* surface reaction cyclo[CH$_{2}$CH$_{2}$CH$_{2}$CHCH]* → cyclo[CH$_{2}$CH$_{2}$CHCHCH]* + H* over the Si-terminated (111) plane of CoSi$_{2}$: harmonic transition-state theory on RPBE//rev-vdW-DF2 log10 of the backward rate constant in s⁻¹ (300 °C, per site at unit coverages) 9.0, log10 of the reaction probability per collision from the gas (300 °C) -12.6
* Zn(C$_{2}$H$_{5}$)Cl* → Zn(C$_{2}$H$_{5}$)* + Cl* on Ni(111): harmonic transition-state theory on rev-vdW-DF2 (remark: this method missed its lab check on barriers; no saddle, as the path falls straight to the products; a reactant or product has no intact minimum) log10 of the backward rate constant in s⁻¹ (300 °C, per site at unit coverages) 9.6
* the reaction TiCpCl3* + H* → TiCl3* + CpH* on Si-terminated C49-TiSi2(021) (axes a < c < b): harmonic transition-state theory on r2SCAN+rVV10//rev-vdW-DF2 (remark: the same calculation in rev-vdW-DF2 missed its lab check on barriers; the surface itself rearranges; only an estimate, as no saddle converged) log10 of the backward rate constant in s⁻¹ (300 °C, per site at unit coverages) -1.9
* WO$_{2}$F* → WOF* + O* on the Si-terminated tetragonal WSi$_{2}$(112) surface: harmonic transition-state theory on r2SCAN+rVV10//rev-vdW-DF2 (remark: the same calculation in rev-vdW-DF2 missed its lab check on barriers; the surface itself rearranges; the saddle has no imaginary mode on a rigid slab; the barrier may be too low, as DFT didn't follow the whole path) log10 of the backward rate constant in s⁻¹ (300 °C, per site at unit coverages) 1.6
* the reaction Al(CH3)2Cl2* + TiCl3* → Ti(CH3)Cl3* + Al(CH3)Cl2* on Al-terminated γ-TiAl(110): harmonic transition-state theory on r2SCAN+rVV10//rev-vdW-DF2 (remark: the same calculation in rev-vdW-DF2 missed its lab check on barriers; the saddle is only one stage's, and another may be higher; DFT didn't follow the whole path; the saddle is mainly another motion than the bond's breaking; the slab's lower magnetic state isn't used) log10 of the backward rate constant in s⁻¹ (300 °C, per site at unit coverages) -0.1
* reaction Rh(MeCp)(chd)* + O* → Rh(cyclo[CH2CHCHCHCHCH])(MeCp)* + OH* on Rh(211), chd: 1,3-cyclohexadiene: harmonic transition-state theory on rev-vdW-DF2 (remark: this method missed its lab check on barriers; a bond is so stretched that an adsorbate may be little more than its pieces) log10 of the backward rate constant in s⁻¹ (300 °C, per site at unit coverages) -15.5
* *MoI$_{2}$ → *MoI + *I on Mo(110) predosed with nitrogen to 10.7 atoms nm⁻², 1.12 nm² cell: harmonic transition-state theory on RPBE//rev-vdW-DF2 (remark: the layer rearranges into a lower form than its reference; the surface itself rearranges; the layer has a lower arrangement that the search missed; the barrier may be too high, as the path starts above the reactants' lowest state; the layer rearranges into a higher form than its reference, and a lower one may exist) log10 of the backward rate constant in s⁻¹ (300 °C, per site at unit coverages) -7.3
* step in which adsorbed RhCl(PF3)2 and adsorbed Al(CH3)2 react to give adsorbed Al(CH3)2Cl and adsorbed Rh(PF3)2 on Al/Rh-terminated RhAl(110): harmonic transition-state theory on optB88-vdW//rev-vdW-DF2 (remark: the same calculation in rev-vdW-DF2 missed its lab check on barriers; only an estimate, as no saddle converged) log10 of the backward rate constant in s⁻¹ (300 °C, per site at unit coverages) 5.2
* surface reaction cyclo[CH$_{2}$CH$_{2}$CH$_{2}$CHCH]* → cyclo[CH$_{2}$CH$_{2}$CHCHCH]* + H* over the Si-terminated (110) plane of Mo$_{3}$Si: harmonic transition-state theory on RPBE//rev-vdW-DF2 log10 of the backward rate constant in s⁻¹ (300 °C, per site at unit coverages) 8.7, log10 of the reaction probability per collision from the gas (300 °C) -13.6
* reaction Al(N(CH3)2)2* → Al(N(CH3)2)* + N(CH3)2* on Al-terminated θ-CuAl2(001) precovered with 13.7 O per nm², 1.46 nm² cell: harmonic transition-state theory on r2SCAN+rVV10//rev-vdW-DF2 (remark: the same calculation in rev-vdW-DF2 missed its lab check on clean surfaces' barriers; the surface itself rearranges; the layer rearranges into a lower form than its reference; the layer has a lower arrangement that the search missed; the saddle has no imaginary mode on a rigid slab; may include a further rebuilding of the surface; may be too fast, as any rise to the separated fragments isn't counted) log10 of the backward rate constant in s⁻¹ (300 °C, per site at unit coverages) 7.9
* breakdown of Ti(NH$_{3}$)F$_{4}$ already adsorbed on N/Ti-terminated TiN(100) into TiF$_{4}$* and NH$_{3}$*: harmonic transition-state theory on r2SCAN+rVV10//rev-vdW-DF2 (remark: the same calculation in rev-vdW-DF2 missed its lab check on barriers; a lower minimum than the products' lies just after the saddle) log10 of the backward rate constant in s⁻¹ (300 °C, per site at unit coverages) 4.2
* step in which adsorbed TaCl5 and adsorbed AlCl2 react to give adsorbed TaCl4 and adsorbed AlCl3 on Al-terminated Al3Ta(110): harmonic transition-state theory on rev-vdW-DF2 (remark: this method missed its lab check on barriers; the program warned about an electronic state) log10 of the backward rate constant in s⁻¹ (300 °C, per site at unit coverages) -1.0